Calculations on the reaction Zn* + 2 F* + Hacnac(g) → Zn vacancy + ZnF(acnac)(g) + HF(g) (acnac = 4-iminopent-2-en-2-olate) at a top Zn atom (originally bonded to 5 F) on ZnF2 (110) surface (1.65 nm² cell) with HSE06-D3(BJ)//r2SCAN+rVV10 (remark: r2SCAN+rVV10 missed its lab check on which materials etch) yield an overall reaction energy per atom removed of 2.98 eV.
Calculations on the aqueous conversion of [Ge(C7H5O3)(OH)3(H2O)] (trigonal bipyramidal, singlet, ligand bound by 1 carboxyl O, protonated at phenolic O) to [Ge(C7H4O3)(OH)2(H2O)] (trigonal bipyramidal, singlet, ligand bound by 1 carboxyl O and 1 phenolic O) (balanced by liquid water; ligand, in any protonation state: salicylate) with LC-ωPBE-D3(BJ)/SMD//B3LYP-D4 with no outer waters (remark: not checked against measurements) yield a standard Gibbs energy change at 25 °C of -6.9 kJ/mol.
Calculations on Mo(CH2CHCH2)4* → Mo(CH2CHCH2)3* + CH2CHCH2* on Mo(110) precovered with 11.4 H atoms/nm² (1.75 nm² cell) with harmonic transition-state theory on optB88-vdW//rev-vdW-DF2 (remark: the same calculation in rev-vdW-DF2 missed its lab check on clean surfaces' barriers; any barrier to entering the layer is left out; may be too fast, as any rise to the separated fragments isn't counted) yield a log10 of the reaction probability per collision from the gas (300 °C, if the layer doesn't block it) of -0.1.
With harmonic transition-state theory on optB88-vdW//rev-vdW-DF2, we obtain for the reaction CH3OH* → CH3* + OH* on Ru(0001) precovered with 1.9 (MeCp) per nm² (1.59 nm² cell) (remark: the same calculation in rev-vdW-DF2 missed its lab check on clean surfaces' barriers) a log10 of the forward rate constant in s⁻¹ (200 °C) of -0.6, a log10 of the forward rate constant in s⁻¹ (300 °C) of 1.8, a log10 of the forward rate constant in s⁻¹ (400 °C) of 3.6, a log10 of the backward rate constant in s⁻¹ (300 °C, per site at unit coverages) of -6.2 and a log10 of the reaction probability per collision from the gas (300 °C, if the layer doesn't block it) of -8.9.